Calculated properties

When the [3-31]-oriented step edge on the (110) face of WSi2 (C11b structure, unreconstructed, one layer high, from the vicinal (4 3 -3) surface with terraces 7.9 Å wide) is calculated with DFT (PBEsol), the relaxation-induced lowering of the step energy E_step per repeat unit along the edge is 282 meV, the additional missing neighbours per period along the step compared with the terraces (within 3.13 Å) is 6, the period along the step edge is 7.84 Å and the ledge height is 2.27 Å.